compound, space group, case, functional, remark, conduction-band effective mass [m_0]
Br, Cmce, -, LDA, -, 0.87
SrPtP6, C2/m, -, GLLB-SC, -, 0.48
Na4SrTe2F2, P4/mmm, -, rev-vdW-DF2, -, 0.38
C22H12N2O2S, P-1, under an applied pressure of 0.5 GPa, LDA, doubtful, 4.46
C16H10ZnN4O2, P-1, under an applied pressure of 6 GPa, r2SCAN, doubtful, 4.73
C14H24Si2, C2/m, -, rVV10, doubtful, 2.58
K7Ag5Sb4O16, P2, -, r2SCAN, -, 0.47
C2H6O6, P21/c, -, vdW-DF-cx, doubtful: it relaxed to a cell whose proportions differ from the given one's by over 8%, 3.99
LiBSe2, I-42d, uniaxial strain ∥ [001]: -1.5%, r2SCAN, -, 0.40
calcite-type NiCO3, -, uniaxial strain ∥ [1-100]: +2%, LDA+U, not the ground state; doubtful, 2.66
Mg2P2O7, P21/c, lattice fixed to that of Fe2P2O7, PBEsol+U, -, 0.45
KBiSTe, R3m, -, PBEsol, -, 0.16
CsRb3Na2Li2Te4, Fmm2, -, HSE06, -, 0.24
C6H2B2Cl2O4, P-1, -, HSE06+D3, -, 2.46
LaScAl2O6, Imm2, "+1.6% biaxial strain in the (001) plane, other dimensions held", vdW-DF, -, 1.79
Cd3PbSeTe3, P3m1, -, PBEsol, -, 0.32